Simulation summary

A neutral N vacancy defect (next to 3 Ge and 1 Si) in SiGe<sub>5</sub>N<sub>8</sub> (R-3m, rhombohedral) (28-atom cell) was studied in PBEsol, where its computed widest gap near the Fermi level equals 0.993 eV and its computed gap between filled and empty levels equals 0.000 eV.

InAlO<sub>3</sub> (R3c, rhombohedral) was studied in HSE06@PBE, where its computed widest gap near the Fermi level equals 3.804 eV and its computed gap between filled and empty levels equals 3.804 eV.

A neutral Si-on-Zn antisite in ZnSiN<sub>2</sub> (R-3m, rhombohedral) (28-atom cell) was studied in HSE06@PBE, where its computed widest gap near the Fermi level equals 2.327 eV and its computed gap between filled and empty levels equals 1.347 eV.

Within HSE06, a neutral Al vacancy defect (site 2 of 4) in InAl<sub>4</sub>Sb<sub>5</sub> (Cm, monoclinic) (30-atom cell) (remark: doubtful) is found to have a computed widest gap near the Fermi level of 0.912 eV, a net spin moment of the cell of 0.003 μB and a largest spin moment on one atom of 0.003 μB.

Within HSE06, Mn substituting for Zn (site 4 of 4) in MgCdZn4O6 (P1) (1 in 8) (remark: doubtful) is found to have a computed widest gap near the Fermi level of 1.264 eV.

A neutral Te-on-Zn antisite in Zn2Cd3S4Te (I-4m2) (30-atom cell) was studied in HSE06, where its computed widest gap near the Fermi level equals 1.681 eV and its computed gap between filled and empty levels equals 1.681 eV.

Within PBEsol, a neutral Ga vacancy in Sc2YGaN4 (Pmmm) (32-atom cell) (remark: doubtful: the moment doesn't fit the electron count, so bands are partly filled on this k-mesh) is found to have a computed widest gap near the Fermi level of 0.280 eV and a computed gap between filled and empty levels of 0.000 eV.

A neutral Hg vacancy defect in Mg<sub>3</sub>HgO<sub>4</sub> (Cmmm, orthorhombic) (32-atom cell) was studied in HSEsol, where its computed widest gap near the Fermi level equals 1.697 eV, its computed gap between filled and empty levels equals 0.224 eV, its net spin moment of the cell equals 2 μB and its largest spin moment on one atom equals 0.227 μB.

Within HSE06, a neutral P-on-Al antisite (next to 1 As and 3 P) in GaAl<sub>5</sub>AsP<sub>5</sub> (Pmm2, orthorhombic) (24-atom cell) is found to have a computed widest gap near the Fermi level of 0.861 eV, a computed gap between filled and empty levels of 0.139 eV and a largest spin moment on one atom of 0.000 μB.

Within HSE06@PBE, Sb at the P position (next to 4 Ga) in Ga<sub>3</sub>AlP<sub>4</sub> (P-4m2, tetragonal) (1 in 16) is found to have a computed widest gap near the Fermi level of 1.940 eV and a computed gap between filled and empty levels of 1.940 eV.

Within PBE, α-CoSO<sub>4</sub> is found to have a computed widest gap near the Fermi level of 0.498 eV and a computed gap between filled and empty levels of 0.498 eV.

A bismuth dopant on a platinum site in rubidium tetrachloroplatinate (#123) (1 in every 4 substituted) was studied in HSEsol, where its computed widest gap near the Fermi level equals 1.745 eV, its computed gap between filled and empty levels equals 1.745 eV, its net spin moment of the cell equals 1 μB and its largest spin moment on one atom equals 0.567 μB.